Computed values

gaseous MoHCl4⁻, triplet, anion of: tetrachlorohydridomolybdenum by ωB97X-D3(BJ) → largest Cl-Mo-H angle 117 degrees
gaseous MoH2Cl4, name: tetrachlorodihydridomolybdenum by ωB97X-D3(BJ) (remark: the neutral has a lower form) → largest Cl-Mo-H angle 137 degrees, H-Mo-H angle 57 degrees